{"compound": "(10-11)-oriented 6H-perovskite NaBa3Ru2O9 surface", "method": "DFT-r2SCAN", "surface energy [J/m2]": 0.79}
{"compound": "Cu4AgSn", "space_group": "F-43m", "system": "(100) surface", "method": "DFT-r2SCAN", "surface energy [J/m2]": 1.19}
{"compound": "(1 1 0)-oriented NaBaNb2O6 surface", "space_group": "P4/mmm", "method": "DFT-r2SCAN", "surface energy [J/m2]": 1.08}
{"compound": "(10-11)-oriented Sc4ZnAl3 surface", "space_group": "R-3m", "method": "DFT-r2SCAN", "surface energy [J/m2]": 1.62}
{"compound": "(0001)-oriented Nb4AlC3 surface", "space_group": "P6_3/mmc", "method": "DFT-r2SCAN", "surface energy [J/m2]": 2.34}
{"compound": "(1 1 2)-oriented scheelite-type CaZnF4 surface", "method": "DFT-r2SCAN", "surface energy [J/m2]": 0.62}
{"compound": "(0001)-oriented 6H-perovskite Ba3InRu2O9 surface", "method": "DFT-r2SCAN", "surface energy [J/m2]": 0.97}
{"compound": "(1 0 0)-oriented MnSb2O4 surface", "space_group": "P4_2/mbc", "method": "DFT-r2SCAN", "surface energy [J/m2]": 0.41}
{"compound": "(0 0 1)-oriented BaNb7O9 surface", "space_group": "P4/mmm", "method": "DFT-r2SCAN", "surface energy [J/m2]": 1.10}
{"compound": "Sr14Sn3As12", "space_group": "R3", "system": "(10-14) surface", "method": "r2SCAN+rVV10", "surface energy [J/m2]": 0.81}
{"compound": "(0 0 1)-oriented Sn4SeS3 surface", "space_group": "P-1", "method": "r2SCAN+rVV10", "surface energy [J/m2]": 0.27}
{"compound": "(1 0 0)-oriented P4O7S surface", "space_group": "P-1", "method": "r2SCAN+rVV10", "surface energy [J/m2]": 0.13}
{"compound": "Sr2BiScO6", "space_group": "P21/c", "system": "(11-2) surface", "method": "DFT-r2SCAN", "surface energy [J/m2]": 1.23}
{"compound": "(0 0 1)-oriented CaFe2O4-type SrY2O4 surface", "method": "DFT-r2SCAN", "surface energy [J/m2]": 1.01}
{"compound": "(3 1 -2)-oriented Mg2Ag5 surface", "space_group": "C2/c", "method": "DFT-r2SCAN", "surface energy [J/m2]": 0.95}
{"compound": "(1 1 1)-oriented Pd4GeSb surface", "space_group": "Pnma", "method": "DFT-r2SCAN", "surface energy [J/m2]": 1.00}
{"compound": "(1 2 1)-oriented Mg2SiSe4 surface", "space_group": "Pnma", "method": "r2SCAN+rVV10", "surface energy [J/m2]": 0.55}
{"compound": "(1 0 1)-oriented LaNiSi2 surface", "space_group": "Cmcm", "system": "NM calculation", "method": "DFT-r2SCAN", "surface energy [J/m2]": 1.39}
{"compound": "(2 0 1)-oriented YTa2N4 surface", "space_group": "Pnma", "method": "DFT-r2SCAN", "surface energy [J/m2]": 1.79}
{"compound": "(0 0 1)-oriented FeCo4Ga surface", "space_group": "C2/m", "method": "DFT-r2SCAN", "surface energy [J/m2]": 2.19}
{"compound": "(1 0 2)-oriented ThCr2Si2-type SrPd2Sb2 surface", "method": "DFT-r2SCAN", "surface energy [J/m2]": 0.63}
{"compound": "(2 1 0)-oriented CaCu4In surface", "space_group": "F-43m", "method": "DFT-PBEsol", "surface energy [J/m2]": 1.38}
{"compound": "(0 1 0)-oriented Sr2Zn3O5 surface", "space_group": "Immm", "method": "DFT-r2SCAN", "surface energy [J/m2]": 0.85}
{"compound": "(2 0 1)-oriented ScNiSi surface", "space_group": "Pnma", "system": "NM calculation", "method": "DFT-r2SCAN", "surface energy [J/m2]": 1.83}
{"compound": "(1 1 4)-oriented Nb6MoRu surface", "space_group": "I4/mmm", "method": "r2SCAN+rVV10", "surface energy [J/m2]": 2.83}
{"compound": "NbFeB", "space_group": "P-62m", "system": "(21-31) surface", "method": "DFT-r2SCAN", "surface energy [J/m2]": 3.32}
{"compound": "(01-15)-oriented Y2TeS surface", "space_group": "R3m", "method": "r2SCAN+rVV10", "surface energy [J/m2]": 0.94}
{"compound": "(0 1 0)-oriented N2S3O surface", "space_group": "Cc", "method": "r2SCAN+rVV10", "remark": "perhaps lowered by a distortion", "surface energy [J/m2]": 0.17}
{"compound": "MgMoN2", "space_group": "P63/mmc", "system": "(10-14) surface", "method": "DFT-r2SCAN", "surface energy [J/m2]": 2.86}
{"compound": "Li2HgBi", "space_group": "Fm-3m", "system": "(110) surface", "method": "r2SCAN+rVV10", "surface energy [J/m2]": 0.56}
{"compound": "Hf4ZnN2", "space_group": "Cmcm", "system": "(023) surface", "method": "DFT-r2SCAN", "surface energy [J/m2]": 2.14}
{"compound": "(10-10)-oriented LiMg6 surface", "space_group": "R-3", "method": "DFT-r2SCAN", "surface energy [J/m2]": 0.71}